compound, space group, system, theory, volume [Å³ per atom]
Dy2Au2Sn, P42/mnm, -, r2SCAN, 23.1
MgTi2B6, P6/mmm, -, r2SCAN, 8.9
Cu4In3Ga5, P4/mbm, -, PBEsol, 16.8
NaLiNb2Te4, P-3m1, -, r²SCAN+rVV10, 23.9
Ca2La2NiO6(O2), C2/m, spin-unpolarized, r2SCAN, 12.3
TlRh2O4, Pnma, -, r2SCAN, 11.8
Ti2Bi2N, R-3m, -, r²SCAN+rVV10, 19.6
SrRu2Sb2, I4/mmm, -, r2SCAN, 22.7
LuInZr2N2, P63/mmc, -, r2SCAN, 16.0
Sc6C4O, C2/m, -, r2SCAN, 14.1
Mn5GaSi, P4/nmm, -, r2SCAN, 13.5
LaO(O2), P-4m2, -, r2SCAN, 14.3